DFT results

r2SCAN run on orthorhombic CuNiV₂Si₂ [Pmc2₁, No. 26] finished: cell volume per atom = 12.4 Å³/atom
r²SCAN+U run on triclinic Mo₂CrFe₃O₁₂ [P1̄, No. 2] finished: cell volume per atom = 11.7 Å³/atom
r2SCAN run on Mo2CoNiPt3 [Cmcm] finished: cell volume per atom = 14.1 Å³/atom
r2SCAN run on Cu2Au5Al [Pbam] finished: cell volume per atom = 15.7 Å³/atom